Task: estimate the optB88-vdW//rev-vdW-DF2 result for the reaction PtF₆(g) + 3 (CH₃)₃CNH₂(g) → Pt(s) + 3 CH₃C(CH₂)NH₂(g) + 3/2 C₂H₄(g) + 6 HF(g) (remark: this method missed its lab check, putting depositions too far uphill).
Answer: electronic energy change of the reaction, ΔE -2.94 eV, free energy change of the reaction at 200 °C, 1 bar of each gas -8.08 eV, free energy change of the reaction at 300 °C, 1 bar of each gas -9.06 eV and free energy change of the reaction at 400 °C, 1 bar of each gas -10.04 eV

Q: What does optB88-vdW//rev-vdW-DF2 give for SiH₄* → SiH₃* + H* on Mo(321) precovered with 7.2 Cl/nm² (1.11 nm² of surface per periodic cell) (remark: not checked against measurements; an adsorbed state may be short-lived; it may split as it lands)?
A: The ΔE_rxn (species adsorbed separately) is -1.40 eV.

Task: estimate the HSE result for a germanium–niobium defect pair (Ge_Zr–Nb_Zr) in monoclinic ZrO₂ (charge 0, spin 1/2, about C1 symmetry, nucleus: Ge with 3 O at 1.84 to 1.86 Å, part of the defect and with the most spin) (remark: this charge is never the stable one; the isotropic part lacks core polarization).
Answer: ⁷³Ge A-tensor principal component with the smallest absolute value -1038 MHz, ⁷³Ge A-tensor principal component (second largest in magnitude) -1039 MHz and principal component of A(⁷³Ge) with the largest absolute value -1085 MHz

Q: What does r²SCAN with HSE06 band edges give for an interstitial palladium atom (Pdᵢ) in zinc-blende ZnSe (remark: a lower state may be missing; less sure for a partly filled d or f shell; a charge may not be stable; the host's gap may be too narrow)?
A: The (+/2+) CTL above the VBM is 0.00 eV and the (+/2+) CTL below the CBM is 2.42 eV.

Task: estimate the HISS result for O_i near the interfaces of the ZrO₂/SiO₂/Si(001) stack (1.5 Å into the amorphous SiO2 from interface 3, the second interface of SiO2 with ZrO2, bonded to 1 O + 1 Si at charge 0, bonded to 2 Si at charge -2, Fermi level at the VBM of Si, against O2 molecules) (remark: one site in one model; not converged with the cell's size; not checked against measurements).
Answer: E_form(q = -1) 0.96 eV and E_form(q = -2) -0.30 eV

Q: What does harmonic transition-state theory on RPBE//rev-vdW-DF2 give for adsorbed CH₃CH(CH₃)OH → adsorbed CH₃CH(CH₃)O + adsorbed H on Ir(111) bearing 2.5 Me-amd ligands per nm² (1.61 nm² cell, Me-amd: N,N'-dimethylacetamidinate) (remark: may be too fast, as any rise to the separated fragments isn't counted; the reactant is unbound in this method, so this means little)?
A: The log10 k_fwd (s⁻¹) at 200 °C is 1.9, the log10 k_fwd (s⁻¹) at 300 °C is 3.6 and the log10 k_fwd (s⁻¹) at 400 °C is 4.8.

Q: What does rev-vdW-DF2 give for the band of the Si-O stretch of OH bonded to Si (the lower in wavenumber of 2 such; one mode per cell) at the reacting site after the step Zn-O-H* + Hf(NMe2)4 → Zn-O-Hf(NMe2)3* + HNMe2 (earlier: ZnMe2 binds at O-H and loses Me as CH4, then H2O replaces the grafted group's Me with OH, releasing CH4) on alpha-cristobalite SiO₂ (101) surface carrying 4.9 × 10¹⁴ single silanols/cm² (cell covering 1.6 square nanometres) (remark: such values missed their lab check in r2SCAN+rVV10; the product may have lower forms)?
A: The vibrational frequency in the harmonic approximation is 883 cm⁻¹.

Task: estimate the rev-vdW-DF2 result for the band of the antisymmetric Hf-O stretch of O bonded to two Hf (mixed with the antisymmetric Hf-O stretch of O bonded to three Hf; one mode per cell) at the reacting site after the step O-H* + O-Hf(OH)3* → (O)2Hf(OH)2* + H2O (earlier: HfCl4 binds at O-H and loses Cl as HCl, then H2O replaces the grafted group's Cl with OH, releasing HCl (three times)) on hydroxylated m-HfO₂(1̄11) with 2.3 terminal and 2.3 bridging OH groups per nm² (cell covering 1.3 square nanometres) (remark: the product may have lower forms).
Answer: average bond length for the stretching mode 1.923 Å

Q: What does HSE06//r²SCAN+rVV10 give for HF/GeO₂(110) (rutile, 8.4 molecules nm⁻² adsorbed on the clean surface) (simulation cell with a 1.07 nm² cross-section parallel to the surface) (remark: sensitive to the slab's thickness)?
A: The HOMO level of the slab's upper half relative to vacuum is -9.48 eV and the vacuum-referenced CBM projected on the upper half of the slab is -4.70 eV.

Q: What does r²SCAN ΔSCF give for a Zn atom (with a share of the trapped electrons; neighbours O at 1.96, 1.98 and 2.23 Å; nearest metal Zn at 2.42 Å; 2.22 Å from the defect) at interstitial H (charge -1; as a hydroxyl; nearest metals Zn at 2.2 Å, Zn at 2.3 Å, Zn at 2.3 Å, Zn at 2.4 Å and Zn at 2.5 Å) in amorphous gallium-zinc oxide (1:5 Ga:Zn) (remark: not checked against measurements; a learned potential made the glass; it may ionize in a larger cell; metals trap two of the electrons, and in HSE06 such forms are almost never as stable as charge +1; without the cell's charged background, about 0.2 eV higher per unit of positive charge)?
A: The Zn 2p core-level shift (CLS) from the mean Zn binding energy in the pristine film is -0.09 eV.

Q: What does r²SCAN give for a boron–oxygen defect pair (B_Ge–Oᵢ) in α-Ge (charge -1, at the measured lattice, C1 point symmetry with approximate Cs)?
A: The O-B bond distance at the defect in the 64-site cell with one k-point is 1.368 Å and the net integrated spin magnetization is 0 μB.

Q: What does HSE give for an interstitial chlorine atom (Clᵢ) in rock-salt PbSe?
A: The nearest-neighbor Cl-Pb distance (charge state -1) is 2.82 Å.